First-principles data

formula	symmetry	system	method	remark	migration barrier for diffusion within the (001) plane (without zero-point energy) [eV]	migration barrier for diffusion within the (001) plane (with zero-point energy from r2SCAN) [eV]
CTa2	No. 164	interstitial F diffusion	PBEsol on rescaled r2SCAN geometries	not checked against measurements	1.69	1.66
Al3Ni2	No. 164	interstitial P diffusion, stable configuration: substitutional P on the Al sublattice plus the ejected Al atom	r2SCAN+rVV10 on rescaled r2SCAN geometries	not checked against measurements	1.03	1.02
Si2W	No. 139	interstitial S diffusion	PBEsol on rescaled r2SCAN geometries	not checked against measurements	1.17	1.15
NiSi	No. 62	interstitial P diffusion, stable configuration: substitutional P on the Si sublattice plus the ejected Si atom	PBEsol on rescaled r2SCAN geometries	not checked against measurements; the lowest interstitial has a host atom off its site, which may take a high barrier to reach; in the undisturbed crystal it would dissolve less, bind to vacancies much more strongly and perhaps move faster; reaching this path from the most stable site may cost more	1.78	1.76
MoP	No. 187	interstitial O diffusion	RPBE on rescaled r2SCAN geometries	not checked against measurements	2.12	2.10
N2TaTi	No. 141	interstitial F diffusion	RPBE on rescaled r2SCAN geometries	not checked against measurements; the real crystal is probably full of vacancies, unlike this ideal one	0.90	0.89
IrSi	Pnma	He migration by the interstitial mechanism, on the way He takes a site of Si and pushes that atom out	PBEsol on rescaled r2SCAN geometries	not checked against measurements; the barrier within one plane is at rougher settings; one hop wasn't confirmed by a DFT saddle, so a barrier may be higher	1.51	1.47